| crystal | space group | system | functional | remark | result |
|---|---|---|---|---|---|
| ordered Si0.5Ge0.5 | Pmm2 | neutral V_Ge center (site 4 of 4), cell size N_atoms = 24 | optB88-vdW | - | theoretical energy separation between the highest filled and lowest empty states 0.000 eV |
| rock-salt SnTe | Fm-3m | Bi substituting for Sn, 1 in 16 | DFT (r2SCAN) | - | theoretical energy separation between the highest filled and lowest empty states 0.000 eV |
| Ta2YLaO8 | P2 | neutral Y_Ta center (site 2 of 2), cell size N_atoms = 24 | DFT-PBEsol | - | theoretical energy separation between the highest filled and lowest empty states 0.000 eV |
| ordered HgTe0.5Se0.5 | P-4m2 | - | DFT (LDA) | - | theoretical energy separation between the highest filled and lowest empty states 0.000 eV |
| Bi2Sb2Se3Te3 | P-1 | neutral Te-on-Bi antisite, 30-atom cell | r2SCAN+D4 | - | theoretical energy separation between the highest filled and lowest empty states 0.000 eV |
| Ga2In2SbAs3 | R3m | neutral As_In center (next to 3 As and 1 Sb), cell size N_atoms = 32 | HSE03 | doubtful | theoretical energy separation between the highest filled and lowest empty states 0.025 eV |
| ordered Si0.5Ge0.4Sn0.1 | Imm2 | neutral V_Si center (site 4 of 5), cell size N_atoms = 50 | DFT (r2SCAN) | - | theoretical energy separation between the highest filled and lowest empty states 0.105 eV |
| K3Na3B2S6 | P-1 | neutral S vacancy (site 2 of 3), 28-atom cell | hybrid DFT (HSE06) | - | theoretical energy separation between the highest filled and lowest empty states 1.780 eV |
| Mo4S3Se3Te2 | Pm | neutral Se vacancy (site 1 of 3), 24-atom cell | PBE+D3(BJ) | - | theoretical energy separation between the highest filled and lowest empty states 0.000 eV |
| Sn2GeSiO8 | Cmm2 | Bi_Sn center (site 2 of 2), 1/4 substitution | PBE+D3(BJ) | - | theoretical energy separation between the highest filled and lowest empty states 0.000 eV |
| Ti2PbBaO6 | Pmm2 | N_O center (site 4 of 4), 16.7% N doping | hybrid DFT (HSE06) | - | theoretical energy separation between the highest filled and lowest empty states 0.308 eV; net magnetic moment of the simulation cell (spin only) 1 μB; largest local magnetic moment (spin contribution) 0.563 μB |
| chromium tantalate (CrTaO4) | Cmmm | Nb_Ta center, 1/4 substitution | DFT-PBE | - | theoretical energy separation between the highest filled and lowest empty states 0.000 eV |
| Ti3Al | P63/mmc | Ge substituting for Al, 1 in 6 | DFT-PBEsol | - | theoretical energy separation between the highest filled and lowest empty states 0.000 eV |
| MoWSe2Te2 | P3m1 | neutral V_Se center (site 3 of 4), cell size N_atoms = 36 | DFT (r2SCAN) | - | theoretical energy separation between the highest filled and lowest empty states 0.000 eV |
| perovskite potassium nickel trifluoride | - | O_F center, 16.7% O doping | hybrid DFT (HSE06) | not the ground state | theoretical energy separation between the highest filled and lowest empty states 0.785 eV; net magnetic moment of the simulation cell (spin only) 5 μB; largest local magnetic moment (spin contribution) 1.916 μB |
| Cd2MgSSe2 | Imm2 | As_S center, at a (001) biaxial strain of -1.2% (ordered structure's axes), site fraction 1/5 | hybrid DFT (HSE06) | doubtful: the step to a band edge, which was taken from another method's bands, may not hold here | theoretical energy separation between the highest filled and lowest empty states 0.594 eV |
| ordered WS1.5Se0.5 | P3m1 | neutral V_W center (next to 6 S), cell size N_atoms = 24 | DFT (LDA) | - | theoretical energy separation between the highest filled and lowest empty states 0.000 eV |
| AlGa2As2P | I-4m2 | neutral As_Al center, cell size N_atoms = 30 | SCAN | - | theoretical energy separation between the highest filled and lowest empty states 0.627 eV |
| ordered InP0.5As0.5 | Pmm2 | biaxially strained by +1% in the (100) plane ({110} in cubic notation) | DFT (LDA) | - | theoretical energy separation between the highest filled and lowest empty states 0.000 eV |
| HfSSe | P3m1 | neutral V_Se center (site 1 of 4), cell size N_atoms = 36 | optB88-vdW | - | theoretical energy separation between the highest filled and lowest empty states 0.000 eV |
| Ge2BiSb3Te8 | P1 | neutral V_Te center (site 1 of 8), cell size N_atoms = 28 | hybrid DFT (HSE06) | - | theoretical energy separation between the highest filled and lowest empty states 0.000 eV |
| AlIn5As6 | Cm | - | DFT-PBEsol | - | theoretical energy separation between the highest filled and lowest empty states 0.000 eV |
| In3P2Sb | P3m1 | O_P center (site 1 of 2), 1/8 substitution | DFT (LDA) | - | theoretical energy separation between the highest filled and lowest empty states 0.000 eV |
| wolframite-type manganese molybdate | - | - | hybrid DFT (HSE06) | - | theoretical energy separation between the highest filled and lowest empty states 1.594 eV; largest local magnetic moment (spin contribution) 4.403 μB |